{"formula": "β-Si₃N₄(0001)", "case": "7.2 Å film", "xc": "DFT-LDA", "mean distance to the nearest neighbour [Å]": 1.669, "distance between the film's outermost nuclei [Å]": 6.341, "shortest distance between two atoms [Å]": 1.598}
{"formula": "CuCrTe2", "sg": "P-4m2", "case": "sheet, 1 layer", "xc": "rev-vdW-DF2", "mean distance to the nearest neighbour [Å]": 2.635, "height between the outermost atoms [Å]": 3.492, "lattice constant a [Å]": 3.948}
{"formula": "CrB-type CaSi(100)", "case": "4.5 Å film", "xc": "GGA-PBEsol", "mean distance to the nearest neighbour [Å]": 2.646, "distance between the film's outermost nuclei [Å]": 2.814, "shortest distance between two atoms [Å]": 2.356}
{"formula": "karrooite (MgTi₂O₅)", "sg": "Cmcm, orthorhombic", "case": "(001) facet, 10.1 Å film", "xc": "GGA-PBE", "mean distance to the nearest neighbour [Å]": 1.852, "distance between the film's outermost nuclei [Å]": 9.075, "shortest distance between two atoms [Å]": 1.685}
{"formula": "FeNiB(110)", "sg": "Fmmm, orthorhombic", "case": "7.1 Å film", "xc": "GGA-PBEsol", "mean distance to the nearest neighbour [Å]": 2.030, "distance between the film's outermost nuclei [Å]": 6.386, "shortest distance between two atoms [Å]": 1.930}
{"formula": "auricupride (Cu₃Au)", "case": "(111) facet, 4.3 Å film", "xc": "r²SCAN", "mean distance to the nearest neighbour [Å]": 2.568, "distance between the film's outermost nuclei [Å]": 2.397, "shortest distance between two atoms [Å]": 2.542}
{"formula": "NbW6", "sg": "C2/m", "case": "(110) surface, 8.8 Å film", "xc": "GGA-PBE", "mean distance to the nearest neighbour [Å]": 2.645, "distance between the film's outermost nuclei [Å]": 7.823, "shortest distance between two atoms [Å]": 2.550}
{"formula": "Nb₂AsP(010)", "sg": "Imm2, orthorhombic", "case": "5.2 Å film", "xc": "GGA-PBE", "mean distance to the nearest neighbour [Å]": 2.517, "distance between the film's outermost nuclei [Å]": 3.419, "shortest distance between two atoms [Å]": 2.461}
{"formula": "CaB₆(110)", "sg": "Pm3̄m, cubic", "case": "5.8 Å film", "xc": "r²SCAN", "mean distance to the nearest neighbour [Å]": 1.838, "distance between the film's outermost nuclei [Å]": 4.628, "shortest distance between two atoms [Å]": 1.634}
{"formula": "ReSSe", "sg": "P1̄, triclinic", "case": "2D slab, 1 layer", "xc": "PBE+D3(BJ)", "mean distance to the nearest neighbour [Å]": 2.416, "height between the outermost atoms [Å]": 3.794, "lattice constant a [Å]": 6.439, "lattice constant b [Å]": 6.548}
{"formula": "Heusler FeCo₂Ge(110)", "case": "6.1 Å film", "xc": "GGA-PBE", "mean distance to the nearest neighbour [Å]": 2.429, "distance between the film's outermost nuclei [Å]": 4.311, "shortest distance between two atoms [Å]": 2.389}
{"formula": "MoSTe", "sg": "P63mc", "case": "sheet, 2 layers", "xc": "r²SCAN+D3(BJ)", "mean distance to the nearest neighbour [Å]": 2.519, "height between the outermost atoms [Å]": 9.976, "mean spacing of the layers [Å]": 6.622}